Computed values

Q: What does r2SCAN+U+rVV10 give for triclinic CsLiFeCl4 (P-1)?
A: The net moment is 0.0 μB per atom.

Task: estimate the r2SCAN meta-GGA result for monoclinic Ba3PtIn3 (C2/m).
Answer: states at Fermi level with spin-orbit coupling 0.74 per eV per atom

Task: estimate the r2SCAN meta-GGA result for RbHg2O2 (P-1).
Answer: electrons per atom (filled shells, Rb 4p) 6.0, band centre from the valence band top (filled shells, Rb 4p) -10.14 eV, electrons per atom (filled shells, Hg 5d) 9.8, band centre from the valence band top (filled shells, Hg 5d) -6.17 eV, electrons per atom (filled shells, O 2p) 5.2 and band centre from the valence band top (filled shells, O 2p) -1.91 eV

Task: estimate the r2SCAN shifted to the HSE06 gap result for monoclinic ordered Na1.5Li0.5HfSe3 (C2/m).
Answer: computed onset above band gap 0.59 eV, onset of direct absorption at 10 per μm 2.95 eV, direct absorption at 589 nm 0.00 per μm and efficiency of an ideal solar cell 0.5 μm thick by direct absorption 5.4 %

Q: What does r2SCAN meta-GGA give for tetragonal MgPd3Ga2 (P4/mmm)?
A: The energy of formation is -0.6 eV per atom.

Q: What does r2SCAN meta-GGA give for orthorhombic K2TcN3 (Cmcm)?
A: The electron mass (along c) is 0.19 m_e, the electron mass (along b) is 1.4 m_e and the electron mass (along a) is 24 m_e.

Task: estimate the r2SCAN meta-GGA result for LiDyW2O8 (P2/c).
Answer: electron mass (along b) 3.5 m_e, electron mass (at 3° from the normal to the bc plane) 4.9 m_e and electron mass (at 3° from c) 12 m_e

Q: What does r2SCAN+U give for monoclinic FeSnWO6 (C2/c)?
A: The bulk over shear modulus is 2.06, the longitudinal sound speed is 6.55 km/s, the transverse sound speed is 3.56 km/s, the mean sound speed is 3.97 km/s, the Debye temperature is 527 K and the minimum lattice thermal conductivity is 1.5 W/(m K).

Task: estimate the r2SCAN meta-GGA result for rhombohedral LaRh2IrGa4 (R-3m).
Answer: permittivity at 633 nm (ε1) 2.0 and permittivity at 633 nm (ε2) 15

Q: What does r2SCAN+U give for monoclinic K2CePuO4 (P2/m)?
A: The volume is 18 Å³ per atom.

Task: estimate the r2SCAN+rVV10 result for orthorhombic Rb2NiAs2 (Cmcm).
Answer: electrons per atom (filled shells, Rb 4p) 6.0, band centre from the valence band top (filled shells, Rb 4p) -12.64 eV, electrons per atom (filled shells, Ni 3d) 8.9, band centre from the valence band top (filled shells, Ni 3d) -1.39 eV, electrons per atom (filled shells, As 4s) 1.7 and band centre from the valence band top (filled shells, As 4s) -10.89 eV

Q: What does r2SCAN+rVV10 give for monoclinic AgICl (C2/m)?
A: The absorption of a small sphere in water (400 to 700 nm) is 32 μm²/μm³ and the absorption of a small sphere in water (700 to 1350 nm) is 5.7 μm²/μm³.